Calculated properties

r2SCAN+rVV10 predicts that one selenium atom on free-standing monolayer hexagonal BN with a B monovacancy whose 3 surrounding atoms are replaced by O (remark: bonds of the sheet break open; the atom probably desorbs more easily than it passes) has a zero-point correction to the barrier to pass through the sheet from where it lands of 0.01 eV.

r2SCAN+rVV10 predicts that a single O atom on free-standing single-layer 1H-MoS2 with a monovacancy in the upper S plane (remark: bonds of the sheet break open; the guest pulls one of the sheet's atoms from its place; assumes that the spin changes freely) has a zero-point correction to the barrier to pass through the sheet from where it lands (from above) of -0.02 eV.

r2SCAN+rVV10 gives one H atom on free-standing graphene with a divacancy rebuilt as three pentagons and three heptagons (remark: bonds of the sheet break open) a zero-point correction to the barrier to pass through the sheet from where it lands of -0.06 eV.